Simulation summary

tetragonal KNa₂VSe₄ [I-42m], (1 0 0) slab, 3.7 Å film by HSE06 → IP 5.86 eV
Au7AgSn2Sb2 [C2/m], Ge substituting for Sn, 1 in 8 by PBEsol → substitutional energy 0.33 eV
Cs2HfCl4Br2 [C2/m] by PBEsol → Hill-averaged shear modulus GH 5.15 GPa, modulus of elasticity (Hill average) 13.45 GPa, Poisson's ratio (Voigt–Reuss–Hill average) 0.306, longitudinal wave velocity of the polycrystalline aggregate 2.061 km s⁻¹, transverse sound velocity vt of the polycrystalline aggregate 1.090 km s⁻¹
ZrAu2Ga, (110) film, about 9 Å thick, with Cu for the outermost Au by r²SCAN → WF 4.43 eV
Sc₂MgS₄ thiospinel by PBEsol → static relative permittivity 15.7
monoclinic Fe₄CoGa [Cm] by PBEsol+DMFT → maximum long-time d-shell magnetic moment in the paramagnetic phase 2.094 μB, max. d-shell μ_inst 2.494 μB
triclinic SnSi₆C₂Ge₅ [P1] by r²SCAN → length of lattice vector a 3.702 Å, lattice constant b 6.500 Å, length of lattice vector c 11.14 Å
triclinic CdZn₃Te₄ [P1], Hg_Cd defect, 1 in 4 by PET-OMat-S+D3(BJ) (machine-learned potential) → substitutional energy 0.55 eV